First-principles data

Calculations on Cs5CoSeO2 (P4/mmm) with PBEsol yield a conduction-band effective mass of 0.57 mₑ.
Calculations on GaV₂C (P6₃/mmc) (+1.2% isotropic strain within the (101̄0) plane) with r2SCAN yield a V/N of 12.0 Å3/atom.
Calculations on Ti₃WO₈ (Immm) (+2.4% equibiaxial strain in (001), other strain components zero) with r2SCAN yield a spin polarisation near the Fermi level of 66.60 %, a largest atomic spin magnetic moment of 0.993 Bohr magnetons, an E_strain of 22.14 meV per atom and an average in-plane stress (tensile positive) of 13.40 GPa.
Calculations on Zn₅NiTi₂ (I4/mmm) (+1% isotropic strain within the (110) plane) with r2SCAN yield a DOS within ~0.2 eV of E_F of 0.645 states/eV per atom, an E_strain of 1.035 meV per atom and an average in-plane stress (tensile positive) of 1.258 GPa.